Calculated properties

compound & symmetry & case & method & remark & result \\
\hline
SrPdSi & P2$_{1}$3 & r2SCAN lattice parameters and atomic positions & r2SCAN + Boltzmann transport with a constant mean free path & this method missed its lab check & apparent carrier concentration from the magnitude of the mean Hall coefficient at 295 K 0.542 ×10²² cm⁻³; Hall mobility μ$_{H}$ at 295 K per nanometer of mean free path 2.80 cm2/V·s \\
CaCu5-type LaCu$_{5}$ & - & r2SCAN lattice parameters and atomic positions & r2SCAN with spin–orbit coupling + Boltzmann transport with a constant mean free path & the same calculation in r2SCAN missed its lab check; so anisotropic that a polycrystal's value can lie far from the mean & apparent carrier concentration from the magnitude of the mean Hall coefficient at 295 K 2.01 ×10²² cm⁻³; Hall mobility μ$_{H}$ at 295 K per nanometer of mean free path 2.99 cm2/V·s \\
LaSn & Cmcm & crystal structure from r2SCAN, cell edges c, a, b in order of increasing length & r2SCAN + Boltzmann transport with a constant mean free path & this method missed its lab check; so anisotropic that a polycrystal's value can lie far from the mean & apparent carrier concentration from the magnitude of the mean Hall coefficient at 295 K 2.18 ×10²² cm⁻³; Hall mobility μ$_{H}$ at 295 K per nanometer of mean free path 1.22 cm2/V·s \\
CaSn$_{3}$ & Pm$\bar{3}$m & r2SCAN lattice parameters and atomic positions & r2SCAN with spin–orbit coupling + Boltzmann transport with a constant mean free path & the same calculation in r2SCAN missed its lab check; the lattice has imaginary phonons at 295 K in one or more functionals & apparent carrier concentration from the magnitude of the mean Hall coefficient at 295 K 1.72 ×10²² cm⁻³; Hall mobility μ$_{H}$ at 295 K per nanometer of mean free path 1.72 cm2/V·s \\
La4C5Cl2 & C2/m & r2SCAN structure, axes b < c < a & r2SCAN with spin–orbit coupling + Boltzmann transport with a constant mean free path & the same calculation in r2SCAN missed its lab check & apparent carrier concentration from the magnitude of the mean Hall coefficient at 295 K 1.50 ×10²² cm⁻³; Hall mobility μ$_{H}$ at 295 K per nanometer of mean free path 1.43 cm2/V·s \\
Zr$_{3}$Cu$_{2}$Zn & Fd$\bar{3}$m & r2SCAN lattice parameters and atomic positions & r2SCAN with spin–orbit coupling + Boltzmann transport with a constant mean free path & the same calculation in r2SCAN missed its lab check & apparent carrier concentration from the magnitude of the mean Hall coefficient at 295 K 3.73 ×10²² cm⁻³; Hall mobility μ$_{H}$ at 295 K per nanometer of mean free path 0.896 cm2/V·s \\
ZrOs2 & P63/mmc & r2SCAN structure & r2SCAN with spin–orbit coupling + Boltzmann transport with a constant mean free path & the same calculation in r2SCAN missed its lab check & apparent carrier concentration from the magnitude of the mean Hall coefficient at 295 K 2.84 ×10²² cm⁻³; Hall mobility μ$_{H}$ at 295 K per nanometer of mean free path 1.10 cm2/V·s \\
La$_{3}$TiBi$_{5}$ & P6$_{3}$/mcm & r2SCAN lattice parameters and atomic positions & r2SCAN with spin–orbit coupling + Boltzmann transport with a constant mean free path & the same calculation in r2SCAN missed its lab check; without dispersion, so weakly bound layers or chains may lie too far apart; the mean Hall coefficient's sign depends on the scattering that is assumed; so anisotropic that a polycrystal's value can lie far from the mean & apparent carrier concentration from the magnitude of the mean Hall coefficient at 295 K 1.24 ×10²² cm⁻³; Hall mobility μ$_{H}$ at 295 K per nanometer of mean free path 1.21 cm2/V·s \\
Pd$_{2}$B & Pnnm & crystal structure from r2SCAN, cell edges c, a, b in order of increasing length & PBEsol + Boltzmann transport with a constant mean free path & the same calculation in r2SCAN missed its lab check; so anisotropic that a polycrystal's value can lie far from the mean & apparent carrier concentration from the magnitude of the mean Hall coefficient at 295 K 8.39 ×10²² cm⁻³; Hall mobility μ$_{H}$ at 295 K per nanometer of mean free path 0.628 cm2/V·s \\
NbBe$_{12}$ & I4/mmm & r2SCAN lattice parameters and atomic positions & HSE06 + Boltzmann transport with a constant mean free path & the same calculation in r2SCAN missed its lab check & apparent carrier concentration from the magnitude of the mean Hall coefficient at 295 K 1.08 ×10²² cm⁻³; Hall mobility μ$_{H}$ at 295 K per nanometer of mean free path 3.54 cm2/V·s \\
YPdTl & P-62m & r2SCAN structure & HSE06 + Boltzmann transport with a constant mean free path & the same calculation in r2SCAN missed its lab check; so anisotropic that a polycrystal's value can lie far from the mean & apparent carrier concentration from the magnitude of the mean Hall coefficient at 295 K 2.11 ×10²² cm⁻³; Hall mobility μ$_{H}$ at 295 K per nanometer of mean free path 1.49 cm2/V·s \\
Al & Fm$\bar{3}$m & r2SCAN lattice parameters and atomic positions & HSE06 + Boltzmann transport with a constant mean free path & the same calculation in r2SCAN missed its lab check & apparent carrier concentration from the magnitude of the mean Hall coefficient at 295 K 15.1 ×10²² cm⁻³; Hall mobility μ$_{H}$ at 295 K per nanometer of mean free path 0.794 cm2/V·s \\
LuB$_{4}$ & P4/mbm & r2SCAN lattice parameters and atomic positions & r2SCAN with spin–orbit coupling + Boltzmann transport with a constant mean free path & the same calculation in r2SCAN missed its lab check; so anisotropic that a polycrystal's value can lie far from the mean & apparent carrier concentration from the magnitude of the mean Hall coefficient at 295 K 1.26 ×10²² cm⁻³; Hall mobility μ$_{H}$ at 295 K per nanometer of mean free path 1.71 cm2/V·s \\
B19 WIr & Pmma & r2SCAN-relaxed structure, b < a < c & LAK + Boltzmann transport with a constant mean free path & the same calculation in r2SCAN missed its lab check & apparent carrier concentration from the magnitude of the mean Hall coefficient at 295 K 4.52 ×10²² cm⁻³; Hall mobility μ$_{H}$ at 295 K per nanometer of mean free path 1.76 cm2/V·s \\
SrNi$_{12}$B$_{6}$ & R$\bar{3}$m & r2SCAN lattice parameters and atomic positions & LAK + Boltzmann transport with a constant mean free path & the same calculation in r2SCAN missed its lab check & apparent carrier concentration from the magnitude of the mean Hall coefficient at 295 K 5.93 ×10²² cm⁻³; Hall mobility μ$_{H}$ at 295 K per nanometer of mean free path 0.745 cm2/V·s \\
LuOs$_{2}$Si$_{2}$ & I4/mmm & r2SCAN lattice parameters and atomic positions & r2SCAN + Boltzmann transport with a constant mean free path & this method missed its lab check & apparent carrier concentration from the magnitude of the mean Hall coefficient at 295 K 3.14 ×10²² cm⁻³; Hall mobility μ$_{H}$ at 295 K per nanometer of mean free path 1.67 cm2/V·s \\
ScGe$_{2}$ & Cmcm & crystal structure from r2SCAN, cell edges c, a, b in order of increasing length & HSE06 + Boltzmann transport with a constant mean free path & the same calculation in r2SCAN missed its lab check; so anisotropic that a polycrystal's value can lie far from the mean & apparent carrier concentration from the magnitude of the mean Hall coefficient at 295 K 3.14 ×10²² cm⁻³; Hall mobility μ$_{H}$ at 295 K per nanometer of mean free path 1.55 cm2/V·s \\
rock-salt LaS & - & r2SCAN lattice parameters and atomic positions & r2SCAN + Boltzmann transport with a constant mean free path & this method missed its lab check; without dispersion, so weakly bound layers or chains may lie too far apart & apparent carrier concentration from the magnitude of the mean Hall coefficient at 295 K 2.32 ×10²² cm⁻³; Hall mobility μ$_{H}$ at 295 K per nanometer of mean free path 2.36 cm2/V·s \\
1212-type TlSr$_{2}$CaCu$_{2}$O$_{7}$ & - & r2SCAN lattice parameters and atomic positions & HSE06 + Boltzmann transport with a constant mean free path & the same calculation in r2SCAN missed its lab check; so anisotropic that a polycrystal's value can lie far from the mean; numerically unsure, as it hardly conducts in one direction & apparent carrier concentration from the magnitude of the mean Hall coefficient at 295 K 0.368 ×10²² cm⁻³ \\
Re2N & P63/mmc & r2SCAN structure & PBEsol + Boltzmann transport with a constant mean free path & the same calculation in r2SCAN missed its lab check & apparent carrier concentration from the magnitude of the mean Hall coefficient at 295 K 8.79 ×10²² cm⁻³; Hall mobility μ$_{H}$ at 295 K per nanometer of mean free path 0.695 cm2/V·s \\
La3InC & Pm-3m & r2SCAN structure & LAK + Boltzmann transport with a constant mean free path & the same calculation in r2SCAN missed its lab check & apparent carrier concentration from the magnitude of the mean Hall coefficient at 295 K 0.831 ×10²² cm⁻³; Hall mobility μ$_{H}$ at 295 K per nanometer of mean free path 1.64 cm2/V·s \\
Ta$_{5}$B$_{6}$ & Cmmm & structure optimized with r2SCAN, axes chosen so that b > c > a & r2SCAN + Boltzmann transport with a constant mean free path & this method missed its lab check & apparent carrier concentration from the magnitude of the mean Hall coefficient at 295 K 2.20 ×10²² cm⁻³; Hall mobility μ$_{H}$ at 295 K per nanometer of mean free path 2.20 cm2/V·s \\
Hf2Au & I4/mmm & r2SCAN structure & r2SCAN with spin–orbit coupling + Boltzmann transport with a constant mean free path & the same calculation in r2SCAN missed its lab check & apparent carrier concentration from the magnitude of the mean Hall coefficient at 295 K 1.03 ×10²² cm⁻³; Hall mobility μ$_{H}$ at 295 K per nanometer of mean free path 2.72 cm2/V·s \\
fluorite-type NbH2 & Fm-3m & r2SCAN structure & LAK + Boltzmann transport with a constant mean free path & the same calculation in r2SCAN missed its lab check & apparent carrier concentration from the magnitude of the mean Hall coefficient at 295 K 4.66 ×10²² cm⁻³; Hall mobility μ$_{H}$ at 295 K per nanometer of mean free path 1.66 cm2/V·s \\